Computed values

| formula | case | functional | remark | result |
|---|---|---|---|---|
| S replacing Ti at the N-terminated TiN(111)/C54 TiSi2(001) coincidence interface | one solute atom per 1.38 nm², matched at 7:19 surface cells, rotated by 4.2°, TiN strained by -3.1% and -3.6%, with a the shortest axis and c the longest | r2SCAN | not checked against measurements; an idealized interface, with no sites tried inside the TiN; may depend strongly on the coverage; the solute relaxes over 1 Å off that site | min E_seg vs. substitutional solute in bulk TiSi2 (E_seg < 0: segregation favored) -2.22 eV |
| Cl-for-Si substitutional defect at the coincidence heterointerface between C54 TiSi2(001) and bcc Ta(110) | substituting for Si 0.8 Å from the interface plane, one solute atom per 1.18 nm², matched at 6:15 surface cells, rotated by 10.7°, Ta strained by 1.6% and 0.2%, with a the shortest axis and c the longest | r2SCAN | not checked against measurements; an idealized interface, with no sites tried inside the Ta | bulk-to-segregation-site energy difference for the solute, substitutional in bulk TiSi2 as reference (negative = exothermic segregation) -1.03 eV |
| Ti-site Sn at the (113) twin boundary in the C54 phase of TiSi2 | one solute atom per 0.72 nm², with a the shortest axis and c the longest | RPBE | not checked against measurements; the solute relaxes over 1 Å off that site | min E_seg vs. substitutional solute in bulk TiSi2 (E_seg < 0: segregation favored) -1.88 eV |